Calculated properties

Q: What does r2SCAN (Freysoldt) give for three-coordinated vacancy in HfO2 (Δμ(O) = −2.6 eV)?
A: The relaxation energy of the first electron is 1.11 eV, the optical depth of the first electron is 2.95 eV and the binding energy is 0.000 eV.